Simulation summary

* gaseous ZrCl3(hfac)⁻, doublet, anion of: trichloro(hexafluoroacetylacetonato)zirconium: ωB97X-D3(BJ) spin population on the hfacac ligand (Hirshfeld) 0.93
* gaseous SiCl3(hfac)⁻, doublet, anion of: trichloro(hexafluoroacetylacetonato)silane: ωB97X-D3(BJ) spin population on the hfacac ligand (Hirshfeld) 0.97